Calculated properties

## SbOF (space group Pna21)
rVV10 results
theoretical band gap: 3.32 eV

## zinc-blende SiGe, under 4.5 GPa
GLLB-SC results
theoretical band gap: 0.84 eV
experimental value: Si0.5Ge0.5 (alloy, amorphous): optical gap 1.43 eV (film, hydrogenated a-Si,Ge:H, about 50 at.% Ge, magnetron sputtered, Tauc plot)

## L12 Pt3Sn (space group Pm-3m)
GGA-PBEsol results
theoretical band gap: 0.00 eV

## InAl2PAs2 (space group Imm2), at 1 GPa
TPSSh results
theoretical band gap: 2.10 eV

## zinc-blende BeS, under uniaxial strain of +1% in the [110] direction
HSE12s results
theoretical band gap: 4.05 eV
experimental value: unstrained BeS (F-43m): band gap 5.5 eV

## CaSiSeO6 (space group #149)
HISS+SOC results
theoretical band gap: 6.78 eV

## CaNaAs (space group #216)
r2SCAN50 results
theoretical band gap: 4.39 eV

## InAlTe2 (space group Pnma)
HSE results
theoretical band gap: 0.17 eV

## Cu2AuIr (space group #160)
r2SCAN+rVV10 results
theoretical band gap: 0.00 eV

## AuGdSTe (space group #166)
MS-B86bl results
theoretical band gap: 0.00 eV

## VYO4 (space group #141)
DD-RSH-CAM results
theoretical band gap: 5.96 eV
experimental value: band gap 3.8 eV

## Li3PSe4 (space group #31)
HSE results
theoretical band gap: 2.92 eV